| Crystal | Method | O adsorption energy at 1/4 ML [eV] | O adsorption energy from 1/4 to 1/2 ML [eV] | O adsorption energy from 1/2 to 1 ML [eV] | Upright O vibration at 1/4 ML [cm⁻¹] |
|---|---|---|---|---|---|
| oxygen on the (0001) face of rhenium subjected to +2% strain | PET-MAD (a learned potential) | -5.08 | -4.87 | -3.93 | 531 |